First-principles data

| crystal | symmetry | system | theory | remark | calculated E_gap [eV] |
|---|---|---|---|---|---|
| VSiTe | #129 | free-standing 2D crystal, 2 layers | rMS-RPBEl | - | 0.00 |
| TiCo₃ | #166 | (0001) facet, 12.3 Å film | PBEsol | doubtful | 0.00 |